compound & symmetry & system & theory & remark & electron work function [eV] \\
\hline
FeCo$_5$Al$_4$ & - & film, in (110) orientation,, about 8 Å thick, with Sn for the outermost Al & PBEsol & - & 4.40 \\
MgZrNi$_2$ & Amm2 & (010) facet, 6.7 Å film & PBEsol & - & 3.75 \\
Mg$_2$Sc$_2$Pd & I4/mmm & (110) facet, 4.6 Å film & r2SCAN & - & 3.33 \\
PtPd$_4$Cu$_4$ & I4/mmm & (001) facet, 3.7 Å film & PBEsol & - & 5.10 \\
TiAgAl2 & I-4m2 & (100) surface, 9.7 Å film & PBEsol+SOC & - & 4.26 \\
Y$_5$Pd$_4$In & P4/mmm & (110) facet, 4.9 Å film & r2SCAN & - & 3.07 \\
Mg$_2$Ru$_2$P & P4/mbm & (100) facet, 6.0 Å film & r2SCAN+SOC & - & 3.63 \\
ZrMoN$_2$ & P31m & (10$\bar{1}$0) facet, 10.6 Å film & r2SCAN & - & 3.41 \\
Rb$_2$ZnGe & Cmcm & (010) facet, 7.8 Å film & PBEsol & - & 1.85 \\
Y$_3$ScAg$_2$ & P4/mmm & (110) facet, 5.0 Å film & PBEsol & - & 3.08 \\
CuAl$_2$AsSe$_2$ & I$\bar{4}$m2 & (100) facet, 7.9 Å film & PBEsol & - & 4.50 \\
V$_3$Cr$_5$ & P4/mmm & (110) facet, 4.0 Å film & LDA & - & 4.65 \\
Zr$_2$PdAl & P4/mmm & (110) facet, 10.6 Å film & LDA & - & 3.68 \\
ZrTaAlC & P63mc & (10-10) surface, 8.2 Å film & PBEsol & - & 4.03 \\
Ni$_3$Cu$_2$Ga & Cmmm & (100) facet, 7.3 Å film & LDA & - & 4.97 \\
Ge$_{11}$C & C2 & (100) facet, 4.1 Å film & PBEsol & - & 4.56 \\
Zr$_4$GaSnC$_2$ & P$\bar{6}$m2 & (11$\bar{2}$0) facet, 6.6 Å film & r2SCAN & - & 3.09 \\
Pt4S3Se5 & - & N substituting for Se (site 4 of 5) in a sheet, 10% N & PBEsol & doubtful & 5.10 \\
La$_2$Ni$_3$Si$_2$ & - & film, in (001) orientation,, about 12 Å thick (on the ordered crystal's own axes), with Pt for the outermost Ni & PBEsol & - & 4.29 \\
Ca$_2$LaCu & P4mm & (110) facet, 10.2 Å film & LDA & - & 2.86 \\
Fe$_5$Ni$_6$Ge & Immm & (001) facet, 10.5 Å film & r2SCAN & - & 4.65 \\
Ir$_8$Ni$_3$ & C2/m & (100) facet, 8.1 Å film & r2SCAN & - & 5.24 \\
Sc8PdCu2 & C2/m & (110) surface, 4.5 Å film & r2SCAN & - & 3.06 \\
MgTi$_2$Ga$_2$ & P4/mbm & (100) facet, 3.5 Å film & r2SCAN-L & - & 4.00 \\